According to HSE06+D3, triclinic Au4Sb4P8IF47 (space group P1, No. 1) has a calculated least direct gap of 4.09 eV, a calculated band gap with spin-orbit coupling of 3.99 eV, a density of 3.93 g/cm³ and an energy above competing phases of 147 meV/atom. At the r²SCAN level, La4Si4O13 (space group P-1) shows a bulk modulus of 95 GPa. At the r²SCAN level, trigonal Pd2Ga2Al (space group P-3m1, No. 164) shows a net moment of 0.00 μB per atom. At the r²SCAN level, Fe4CoSb2Te2 (space group Cm) shows a density of 7.35 g/cm³, an energy above competing phases of 133 meV/atom, a cohesive energy of 3.66 eV/atom and a states at Fermi level of 0.21 per eV per atom.